rhombohedral lanthanum aluminium oxide, N(O)-F(O) pair | HSE06 | (+5/+4) CTL above the VBM 0.69 eV | (+5/+4) CTL below the CBM 4.77 eV | (+1/0) CTL above the VBM 1.87 eV | (+1/0) CTL below the CBM 3.59 eV
PtAu2Zn8 (space group C2/m), 197Au Mössbauer spectrum | r2SCAN | quadrupole splitting ΔE_Q of Au 2.23 mm/s | principal component of the electric field gradient at the gold site 20.7 ×10²¹ V/m² | quadrupole asymmetry parameter for gold 0.27
Sc(TeO₃)F (space group Pnna), vanadium on the Sc site, 4d site at (0.07, 0.25, 0.25) | r2SCAN with HSE06 band edges | classical nonradiative multiphonon (NMP) barrier for electron capture in charge state +1 0.49 eV
CsNaTiO₃ (space group Cmcm), Vac(Na) | DD-RSH-CAM (remark: further charges may be stable) | (+1/0) CTL above the VBM 1.86 eV | (+1/0) CTL below the CBM 5.34 eV